DFT-r2SCAN predicts that the Cu-B pair (Cu on Al's site and interstitial B) in Al (#225) (108-site supercell) has a d(Cu–B) in the lowest-energy structure found of 3.59 Å.